Calculated properties

Be on Al's site in α-Al2O3 (space group R-3c) (charge +2, spin 3/2, about C3 symmetry, nucleus: Be with 3 O at 1.58 Å, part of the defect, 2.84 Å from the atom with the most spin) was studied in DFT-HSE06, where its local p-channel spin population (PAW-sphere projection) equals -0.003 electrons.
Within DFT-HSE06, a vacancy–Si defect pair (V$_\text{O}$–Si$_\text{Hf}$) in polar orthorhombic HfO$_{2}$ (space group Pca2$_{1}$, No. 29) (charge -1, spin 1/2, on the O site with 3 Hf at a mean 2.10 Å, about C1 symmetry, nucleus: O with 3 Hf at 2.08 to 2.12 Å, 2.73 Å from the atom with the most spin) (remark: the electron may be partly the host's own) is found to have a local p-channel spin population (PAW-sphere projection) of 0.016 electrons.